Formula & Space group & System & Theory & Remark & Result \\
\hline
orthorhombic Hf$_4$Zr$_2$FeAs$_2$ & Amm2, no. 38 & - & mBEEF & - & computed VBM–CBM gap 0.00 eV \\
Ti$_3$Ir$_2$NiIn$_2$Al & - & (010) surface slab, about 13 Å thick (on the ordered crystal's own axes), with Ga for the outermost In & DFT-LDA & - & electron work function 4.14 eV \\
monoclinic In$_6$Al$_3$GaP$_{10}$ & C2, no. 5 & - & DFT-LDA & - & m$_h$* (harmonic average over directions) 0.196 m_0 \\
Ga$_3$SeS$_2$ & - & Cd at the Ga position (site 4 of 6) in a sheet, 1 in 18 & HSE06 hybrid DFT & doubtful: it includes the strain energy of another functional's geometry & substitutional energy 1.43 eV \\
monoclinic NaLiH$_6$Si$_4$O$_{12}$ & Cc, no. 9 & - & DFT (PBEsol) & - & static relative permittivity 5.8 \\
B-diniobium pentoxide & - & Er at the Nb position, 1 in 8 & HLE17 & - & total magnetic moment per cell 3 μB; highest spin moment of any atom 2.743 μB \\
(11$\bar{2}$0) rhombohedral Pd$_3$Au$_2$In$_2$Sn surface & R3m, no. 160 & 8.8 Å film & DFT (PBEsol) & doubtful: the cells may differ in a second way, such as a distortion that only some of them made, so their differences needn't come from the stated change & surface formation energy 0.90 J m⁻² \\
tetragonal TaSn$_2$ & I4/mcm, no. 140 & - & DFT (PBEsol) & - & DOS near E$_F$ (about ±0.4 eV) 0.566 states/eV per atom \\
tetragonal HfMoSi$_4$ & P4/mmm, no. 123 & neutral Si vacancy (9-fold site), 24-atom cell & HSE06 hybrid DFT & - & DOS near E$_F$ (about ±0.4 eV) 0.261 states/eV per atom \\
(10$\bar{1}$1) rhombohedral Sc$_6$TaO$_{12}$ surface & R$\bar{3}$, no. 148 & 11.8 Å film & HSE06 hybrid DFT & doubtful: it includes the strain energy of another functional's geometry & surface formation energy 1.16 J m⁻² \\
(001) orthorhombic NbNiAs surface & Pnma, no. 62 & 7.2 Å film & BLYP & doubtful: it includes the strain energy of another functional's geometry & surface formation energy 1.06 J m⁻² \\
triclinic PbSn$_2$ZnS$_4$ & P1, no. 1 & - & DFT (PBEsol) & - & volume per atom 24.0 Å³/atom \\
monoclinic SnGeSSe & P2$_1$/m, no. 11 & freestanding sheet, 1 layer & DFT-LDA & - & ionization potential 4.73 eV \\
orthorhombic Sr$_2$Au$_2$Al & Fdd2, no. 43 & neutral O interstitial defect, 30-atom cell & HSE06 hybrid DFT & - & DOS near E$_F$ (about ±0.4 eV) 0.425 states/eV per atom \\
monoclinic InGa$_6$P$_3$Sb$_4$ & Cm, no. 8 & neutral P vacancy (site 1 of 3), 42-atom cell, from the pure elements & DFT (PBEsol) & - & defect formation enthalpy ΔH$_f$ 2.55 eV \\
trigonal HfWSi$_2$C$_4$ & P3m1, no. 156 & - & DFT (PBEsol) & without LO-TO splitting & highest optical phonon frequency at Γ 748 1/cm \\
(11$\bar{2}$0) rhombohedral MgHg$_2$ZnTe$_4$ surface & R3m, no. 160 & 11.3 Å film & HSE06 hybrid DFT & - & E$_{vac}$ − E$_{CBM}$ 3.91 eV \\
(11$\bar{2}$0) hexagonal Cs$_2$AgAuTe$_2$ surface & P$\bar{6}$m2, no. 187 & 9.5 Å film & r2SCAN meta-GGA & - & average nearest-neighbour interatomic distance 2.961 angstrom; distance between the top and bottom atomic planes of the slab 7.649 angstrom; closest atom–atom distance 2.596 angstrom \\
cubic Ti$_4$CuAg$_{11}$ & Pm$\bar{3}$m, no. 221 & - & r2SCAN meta-GGA & - & formation energy 0.14 eV/atom \\
(110) tetragonal Ta$_3$W$_2$Mo surface & P4/mmm, no. 123 & 4.5 Å film & r2SCAN meta-GGA & - & surface formation energy 3.03 J m⁻² \\
tetragonal distrontium stannate & P4$_2$/ncm, no. 138 & Pb at the Sr position, 1 in 8 & WC & - & substitutional energy 4.25 eV \\
tetragonal Ca$_2$MgPt$_7$P$_3$ & I$\bar{4}$m2, no. 119 & neutral Pt vacancy (site 4 of 4), 26-atom cell & r2SCAN meta-GGA & - & DOS near E$_F$ (about ±0.4 eV) 0.373 states/eV per atom \\
(100) orthorhombic Ag$_2$TlAsS$_4$ surface & I222, no. 23 & 10.0 Å film & HSE06 hybrid DFT & - & computed VBM–CBM gap 2.20 eV \\
(110) tetragonal ordered MoGe$_{0.5}$Si$_{1.5}$ surface & P4mm, no. 99 & 6.8 Å film & rev-vdW-DF2 & doubtful: it includes the strain energy of another functional's geometry & surface formation energy 2.31 J m⁻² \\